Calculated properties

Q: What does HSE06-D3(BJ)//r2SCAN+rVV10 with a CCSD(T) cluster correction give for the reaction O-SnMe3* + NH3 → O-SnMe2(NH2)* + CH4 (co-reactant's ligand exchange; following O-H* + SnMe4 → O-SnMe3* + CH4; the grafted Sn is bonded to one O of the surface) on α-cristobalite SiO2(101) with 4.9 single silanols per nm² (1.63 nm² cell) (remark: r2SCAN+rVV10 missed its lab check on barriers; a higher saddle may lie on the way)?
A: The activation energy E_a measured from the adsorbed state is 1.88 eV, the transition state energy E_TS referenced to the non-interacting reactants is 1.28 eV and the reverse activation barrier, highest minimum-to-saddle-point rise is 1.93 eV.

Q: What does HSE06 hybrid DFT give for a near-interface H_i at the GaN(0001)/Al2SiO5 interface (GaN side of interface 1 ((0001) Ga face, adjoining Al2SiO5), distance 1.8 Å, bonded neighbors 1 N for charge +1 and 1 Ga for charge -1) (remark: one site in one model; its depth differs with its charge; this method missed its lab check)?
A: The (+1/-1) charge transition level above the VBM of GaN is 2.69 eV, the trap level (+1/-1) below E_C of GaN is 0.52 eV, the ε(+1/-1) − E_VBM, a-Al2SiO5 is 3.48 eV and the trap depth below the conduction band of amorphous Al2SiO5, +1/-1 transition is 2.24 eV.

Task: estimate the HSE06 ΔSCF on r2SCAN geometries result for an O atom (of a hydroxyl; neighbours Zn at 1.94 Å (which has 4 O), Zn at 2.03 Å (4 O), In at 2.49 Å (4 O); H at 0.979 Å; 0.98 Å from the defect) at interstitial H (charge -1; as a hydroxyl; nearest metals Zn at 2.3 Å, Zn at 2.4 Å, In at 3.0 Å, Ga at 3.0 Å and In at 3.0 Å) in a-InGaZnO4 model prepared by cooling at 270 K/ps (remark: a learned potential made the glass; metals trap two of the electrons, and in HSE06 such forms are almost never as stable as charge +1; without the cell's charged background, about 0.2 eV higher per unit of positive charge).
Answer: O 1s chemical shift in binding energy, referenced to the average of all O sites in the defect-free film 1.52 eV

Q: What does DD-PBE0 on HSE06 geometries give for the Ti-Li pair (Ti_Hf–Li_i) in baddeleyite-type hafnium dioxide (charge 0, spin 1/2, about C1 symmetry, nucleus: Hf with 7 O at 2.04 to 2.25 Å, 3.37 Å from the atom with the most spin) (remark: hardly checked against measurements for such a metal; the isotropic part lacks core polarization)?
A: The ¹⁷⁷Hf Fermi contact hyperfine interaction is 6.52 MHz and the ¹⁷⁷Hf anisotropic hyperfine parameter b (A∥ = a + 2b) is -0.20 MHz.

Q: What does r2SCAN on HSE06 geometries give for the Fe-Li pair (Fe_Ga–Li_i) in monoclinic gallia (charge +1, spin 5/2, on the Ga site with 6 O at a mean 2.00 Å, about C1 symmetry, nucleus: O with 2 Ga at 1.83 to 1.96 Å and 1 Fe at 1.94 Å, 1.94 Å from the atom with the most spin)?
A: The ¹⁷O quadrupolar coupling constant C_Q is 4.14 MHz and the ∫(ρ↑ − ρ↓) dV over the atom's Voronoi cell is 0.167 electrons.

Task: estimate the PBEsol on r2SCAN geometries result for vacancy-mediated migration of K in tantalum mononitride (P-62m, no. 189) (Ta sublattice, paired with V_Ta, rich limits at the elemental references or the onset of spontaneous vacancy formation, other compounds not considered) (remark: the same calculation in r2SCAN missed its lab check; may not be converged with the cell's size; diffusion in real samples may be far faster).
Answer: diffusion activation energy at the equilibrium vacancy concentration under Ta-rich conditions 7.43 eV and diffusion activation energy at the equilibrium vacancy concentration under N-rich conditions 4.74 eV

Task: estimate the HSE06 on r2SCAN geometries result for a Ga atom (bonded to 5 O; 3.07 Å from the defect) at interstitial H (charge -1; as a hydroxyl; nearest metals Ga at 2.2 Å, In at 2.6 Å, Ga at 2.8 Å, Ga at 2.8 Å and Ga at 3.1 Å) in a-InGaO (In:Ga = 1:5) (remark: such values missed their lab check; a learned potential made the glass; metals trap two of the electrons, and in HSE06 such forms are almost never as stable as charge +1; includes a lasting rearrangement of the glass).
Answer: ⁷¹Ga C_Q 14.7 MHz

Q: What does TASK give for C dangling bond with three C back-bonds near the SiO2-on-diamond(111) interface (0.9 Å into the diamond from interface 1) (remark: one site in one model; one charge is only metastable; the same calculation in HSE06 failed its lab check on Si and SiC)?
A: The transition level above valence band of diamond (+1/0) is -0.55 eV.